oxygen vacancy with 2 incorporated hydrogen atoms near the interface of amorphous SiO2 on amorphous InGaZnO4, 0.8 Å into the a-InGaZnO4 from interface 1; DFT-HSE06 (remark: one site in one model; one charge is only metastable; the passivant doesn't stay bonded at the defect; includes a wider rearrangement of the stack; an unsure charge correction; its depth differs with its charge; this method missed its lab check); +4/+3 trap level above the valence band edge of amorphous InGaZnO4: 4.49 eV; +4/+2 trap level above the valence band edge of amorphous InGaZnO4: 2.71 eV